Calculated properties

Calculations on TaTiNb16 (space group C2/m) with PET-MAD-S 1.6 (machine-learned potential) yield a vt (polycrystal) of 1.142 km/s and a Debye temperature (elastic) of 147.4 K.